Calculated properties

Compound  Case  Functional  Remark  Bader charge on Si in the ground state [e]  Bader atomic charge q(Si) in the core-hole final state, hole charge counted [e]  ΔN_Bader of the adsorbate (core-hole state minus ground state, overestimates charge transfer)
amorphous SiO2 with 4.1 OH per nm²  Si atom (in Cl3Si2; bonded to 3 Cl and Si) of the adsorbed product of the step O-H* + (O)2Si(SiCl3)Cl* → (O)3Si(SiCl3)* + HCl (earlier: Si2Cl6 binds at O-H and loses Cl as HCl, then the grafted group loses Cl as HCl to another O-H; SiCl3 = trichlorosilyl), coverage 0.69 per nm²  r²SCAN on r²SCAN+rVV10 geometries  one small patch, and a learned potential made the glass; the surface is metastable, as it has a lower form; the product may have lower forms  2.10  1.37  0.14